DFT results

rhombohedral RaNiCl6 (No. 166) by r²SCAN => G_VRH 11.18 GPa, Young's modulus (Voigt–Reuss–Hill average) 29.47 GPa, C11 36.57 GPa, C12 18.18 GPa, C13 17.32 GPa